Calculated properties

ligand exchange between [CrO3(OH)]⁻ and HF yielding [CrO3F]⁻ and H2O in aqueous solution by LC-ωPBE-D3(BJ)/SMD//B3LYP-D4 with no outer waters (remark: not checked against measurements, and ωB97M-V/SMD's mean absolute error on binding constants is 8.1 log units) -> log_10 K (25 °C) 6.0
the aqueous equilibrium [MoO3(OH)]⁻ + C2H6O2 ⇌ [MoO3(C2H5O2)]⁻ + H2O, ligand, in any protonation state: ethylene glycol by ωB97M-V/C-PCM//B3LYP-D4 with no outer waters (remark: not checked against measurements, and ωB97M-V/SMD's mean absolute error on binding constants is 8.1 log units) -> log_10 K (25 °C) -1.3
the aqueous equilibrium [Sn(OH)6]²⁻ + C3H4O4 ⇌ [Sn(C3H2O4)(OH)4]²⁻ + 2 H2O, ligand, in any protonation state: malonate by PBE0-D3(BJ)/SMD//B3LYP-D4 with no outer waters (remark: not checked against measurements, and ωB97M-V/SMD's mean absolute error on binding constants is 8.1 log units) -> log_10 K (25 °C) 17.6
[MoOF3(OH)(H2O)](aq) + HF(aq) = [MoOF4(H2O)](aq) + H2O by ωB97M-V/SMD//B3LYP-D4 with 12 explicit outer waters plus a DLPNO-CCSD(T) correction found without them (remark: not checked against measurements, and ωB97M-V/SMD's mean absolute error on binding constants is 1.8 log units; a species often fell apart among outer waters) -> log_10 K (25 °C) -3.8
[RuO(HO2)(O2)(OH)(H2O)2](aq) + H2O2 ⇌ [RuO(HO2)2(O2)(H2O)](aq) + 2 H2O, ligand, in any protonation state: peroxide by PBE0-D3(BJ)/SMD//B3LYP-D4 with 12 explicit outer waters (remark: not checked against measurements, and ωB97M-V/SMD's mean absolute error on binding constants is 1.8 log units; a ligand is largely a radical, so the oxidation state is only formal; a structure keeps a stray imaginary mode) -> log_10 K (25 °C) 6.5
the aqueous equilibrium [SnF(OH)5]²⁻ + HF ⇌ [SnF2(OH)4]²⁻ + H2O by ωB97M-V/SMD//B3LYP-D4 with no outer waters (remark: not checked against measurements, and ωB97M-V/SMD's mean absolute error on binding constants is 8.1 log units) -> log_10 K (25 °C) 10.6, standard Gibbs free energy of reaction at 25 °C -60.3 kJ mol⁻¹
[VOF3(HF)(H2O)](aq) + HF(aq) = [VF5(H2O)](aq) + H2O by r2SCAN-D4/SMD//B3LYP-D4 with no outer waters (remark: not checked against measurements, and ωB97M-V/SMD's mean absolute error on binding constants is 8.1 log units) -> log_10 K (25 °C) -6.5
the aqueous equilibrium [Ge(OH)4] + C6H6O2 ⇌ [Ge(C6H4O2)(OH)2(H2O)] + H2O, ligand, in any protonation state: catecholate by ωB97M-V/C-PCM//B3LYP-D4 with no outer waters (remark: not checked against measurements, and ωB97M-V/SMD's mean absolute error on binding constants is 8.1 log units) -> log_10 K (25 °C) -1.8
the aqueous equilibrium [SbF3(OH)3]⁻ + HF ⇌ [SbF4(OH)2]⁻ + H2O by LC-ωPBE-D3(BJ)/SMD//B3LYP-D4 with no outer waters (remark: not checked against measurements, and ωB97M-V/SMD's mean absolute error on binding constants is 8.1 log units) -> log_10 K (25 °C) 6.1
aqueous equilibrium [MoO3(OH)]⁻ + C6H6O2 ⇌ [MoO2(C6H4O2)(OH)(H2O)]⁻, ligand, in any protonation state: catecholate by PBE0-D3(BJ)/SMD//B3LYP-D4 with no outer waters (remark: not checked against measurements, and ωB97M-V/SMD's mean absolute error on binding constants is 8.1 log units) -> log_10 K (25 °C) -1.0
[WO2Cl(OH)2(H2O)]⁻(aq) + Cl⁻(aq) + H⁺(aq) ⇌ [WO2Cl2(OH)(H2O)]⁻(aq) + H2O by ωB97M-V/SMD//B3LYP-D4 with 12 explicit outer waters plus a DLPNO-CCSD(T) correction found without them (remark: not checked against measurements, and ωB97M-V/SMD's mean absolute error on binding constants is 1.8 log units) -> log_10 K (25 °C) -1.2
[MoO2(OH)2(H2O)](aq) + C2H2O4(aq) = [MoO2(C2O4)(H2O)2](aq) + H2O, ligand, in any protonation state: oxalate by LC-ωPBE-D3(BJ)/SMD//B3LYP-D4 with no outer waters (remark: not checked against measurements, and ωB97M-V/SMD's mean absolute error on binding constants is 8.1 log units) -> log_10 K (25 °C) 1.8